DFT results

[r²SCAN+rVV10] amorphous SiO2 surface carrying 4.1 × 10¹⁴ OH/cm², band of the skeletal bend at Si bonded to C and three O (mixed with the symmetric Si-O stretch of O bonded to two Si; the higher in wavenumber of 2 such; one mode per cell) at the reacting site after the step O-H* + SiPh(OMe)3 → O-SiPh(OMe)2* + MeOH, 1.5 nm² surface cell (remark: one small patch, and a learned potential made the glass; the product may have lower forms; less sure, as it couples to atoms that were held): contribution of the assigned motion to the band = 19 %